Computed values

CH6N5NaO3 in C2/c | r²SCAN+rVV10 | effective mass of holes at 3° to the ab-plane normal: 3.8 m₀ | mh at 3° to [100]: 6.5 m₀
Rb2AgBrCl3 in Amm2 | r²SCAN+rVV10 | hole effective mass along the c axis: 2.2 m₀ | hole effective mass along b: 4.5 m₀
Y2ScN3 in P-3m1 | r2SCAN | effective mass of holes in the a–b plane: 0.53 m₀ | hole effective mass along the c axis: 0.53 m₀
AuInS2 in Ibam | r²SCAN+rVV10 | hole effective mass along the c axis: 0.30 m₀ | hole effective mass along b: 0.60 m₀ | hole effective mass along a: 1.5 m₀
LiAc2MoO6 in P21/c | r²SCAN+U | effective mass of holes at 26° to the ab-plane normal: 3.2 m₀ | hole effective mass along b: 3.6 m₀ | hole effective mass at 9° from [10−1]: 5.6 m₀
FrK2CrO4 in I-42m | r²SCAN+U | effective mass of holes in the a–b plane: 5.4 m₀ | hole effective mass along the c axis: 4.0 m₀
Lu2O2(O2) in C2/m | r2SCAN | mh* normal to the bc plane: 1.2 m₀ | hole effective mass along b: 2.6 m₀ | hole effective mass along the c axis: 5.7 m₀
C11H15N3O3 in P-1 | r²SCAN+rVV10 | hole effective mass along a: 4.8 m₀
CsBaFe2Br8 in P1 | r²SCAN+U+rVV10 | hole effective mass at 4° from the b axis: 10 m₀
CsLi2AcBi2 in P-3m1 | r²SCAN+rVV10 | effective mass of holes in the a–b plane: 0.28 m₀ | hole effective mass along the c axis: 2.7 m₀
Na2SmBiS4 in P2/m | r2SCAN | mh at 8° to [100]: 0.28 m₀ | effective mass of holes at 8° to the ab-plane normal: 1.4 m₀ | hole effective mass along b: 1.6 m₀
LiCmTiO4 in P4/nmm | r2SCAN | effective mass of holes in the a–b plane: 1.5 m₀
C15H8N2OS in P21 | r²SCAN+rVV10 | hole effective mass along b: 1.0 m₀ | hole effective mass along a: 7.7 m₀
SrEu(CN2)Cl2 in Cm | r2SCAN | hole effective mass along a: 37 m₀
C18H18Bi2Br6S4 in P-1 | r²SCAN+rVV10 | hole effective mass at 10° from [1−1−1]: 1.2 m₀ | hole effective mass mh* at 21° from the (100) normal: 14 m₀
K3Na2OsO6 in C2/m | r2SCAN | hole effective mass along b: 1.9 m₀ | mh at 7° to [100]: 4.4 m₀ | effective mass of holes at 7° to the ab-plane normal: 32 m₀
C3H3O2Br in Cmc21 | r²SCAN+rVV10 | hole effective mass along a: 3.0 m₀ | hole effective mass along the c axis: 3.9 m₀ | hole effective mass along b: 23 m₀
La2O3 in R-3c | r2SCAN | effective mass of holes in the a–b plane: 1.4 m₀ | hole effective mass along the c axis: 2.9 m₀
NaCeCu2F8 in I422 | r²SCAN+U | hole effective mass along the c axis: 25 m₀
C11H10ClN3O in P-1 | r²SCAN+rVV10 | hole effective mass at 20° from [1−11]: 14 m₀ | hole effective mass at 18° from [110]: 36 m₀
CdAlBO4 in I-4 | r2SCAN | effective mass of holes in the a–b plane: 4.3 m₀ | hole effective mass along the c axis: 3.3 m₀
RbAg2Cd2Cl7 in I4/mmm | r²SCAN+rVV10 | effective mass of holes in the a–b plane: 0.50 m₀
CsMgAuSe2 in Cmme | r²SCAN+rVV10 | hole effective mass along a: 0.28 m₀ | hole effective mass along the c axis: 2.0 m₀ | hole effective mass along b: 7.9 m₀
RbTlGeS3 in C2/m | r²SCAN+rVV10 | hole effective mass along b: 0.60 m₀ | hole effective mass at 2° from [10−1]: 1.8 m₀ | effective mass of holes at 21° to the ab-plane normal: 4.2 m₀
Rb3CrNp2S6 in C2/m | r²SCAN+rVV10 | hole effective mass along b: 1.8 m₀ | hole effective mass along a: 2.0 m₀
NaMnPaSe4 in Imma | r²SCAN+rVV10 | hole effective mass along a: 0.73 m₀ | hole effective mass along b: 8.5 m₀ | hole effective mass along the c axis: 49 m₀
PbFeF5 in C2/c | r²SCAN+U | hole effective mass mh* at 13° from the (100) normal: 0.87 m₀ | hole effective mass along b: 1.6 m₀ | effective mass of holes at 13° to the c-axis: 3.9 m₀
PdH2I4 in P-1 | r²SCAN+rVV10 | hole effective mass at 17° from the normal to the ac plane: 0.68 m₀ | mh at 14° to [100]: 1.4 m₀
CeGaSbO6 in P-31c | r2SCAN | effective mass of holes in the a–b plane: 2.5 m₀ | hole effective mass along the c axis: 2.3 m₀
Sr2Ag3US6 in C2/m | r2SCAN | effective mass of holes at 15° to the c-axis: 0.61 m₀ | hole effective mass mh* at 15° from the (100) normal: 3.6 m₀ | hole effective mass along b: 3.6 m₀
C30H38O6 in P-1 | r²SCAN+rVV10 | hole effective mass at 12° from the normal to the ac plane: 1.9 m₀ | hole effective mass at 11° from [101]: 11 m₀
ordered W0.5Mo0.5O2 in Cmmm | r²SCAN+U | hole effective mass along the c axis: 1.2 m₀ | hole effective mass along b: 1.3 m₀ | hole effective mass along a: 4.2 m₀